Simulation summary

| Formula | Space group | Case | Theory | Remark | Result |
|---|---|---|---|---|---|
| HfSi3C4 | P-4m2 | - | r2SCAN | doubtful | hole mass (harmonic mean over directions) 0.723 m_e |
| ordered TiS1.25Te0.75 | P3m1 | +2.4% uniaxial strain along [11-20] | rVV10 | without LO-TO splitting | highest zone-center phonon 336 cm-1 |
| NiCu2Al | F-43m | on the lattice of PtCu2Al | AM05 | - | magnetic moment 0.00 μB/atom |
| AsNO | I212121 | - | PBEsol | - | volume 15.2 Å³/atom |